Simulation summary

Crystal & Space group & Case & Functional & Remark & Result \\
\hline
HgZnSTe & I212121 & -0.75% uniaxial strain along [001] & r2SCAN & without LO-TO splitting & maximum zone-center phonon frequency (no LO-TO splitting) 290 cm^-1 \\
BeLi$_2$Cl$_4$ & I$\bar{4}$2m & - & PBEsol & - & lowest zone-centre optic mode frequency (negative when imaginary) 68.32 cm^-1; ⟨ε$_∞$⟩ 2.571; isotropically averaged refractive index n(λ → ∞) 1.603; optical birefringence (extraordinary minus ordinary) 0.007 \\
CaPt$_3$ZnAl & P2/m & - & HSE06 & - & lowest zone-centre optic mode frequency (negative when imaginary) 58.06 cm^-1 \\
CsClF$_6$ & R$\bar{3}$m & +2% axial strain in the [11$\bar{2}$0] direction & PBEsol & - & computed lowest direct band-gap energy E$_{dir}$ 3.436 eV \\
Cs$_4$H$_3$F & I4/mmm & - & HSE06 & - & mean atomic volume 31.2 A^3/atom \\
CdMgSSe & P3m1 & - & r2SCAN+D3(BJ) & - & lowest zone-centre optic mode frequency (negative when imaginary) 26.31 cm^-1; ⟨ε$_∞$⟩ 4.782; isotropically averaged refractive index n(λ → ∞) 2.187; optical birefringence (extraordinary minus ordinary) 0.017 \\
TaW$_4$ & R$\bar{3}$m & - & PBEsol & - & electronic density of states near the Fermi level (within about 0.2 eV) 0.386 states/eV per atom \\
BaZn$_2$O$_3$ & Immm & - & HSE06 & - & computed lowest direct band-gap energy E$_{dir}$ 3.633 eV \\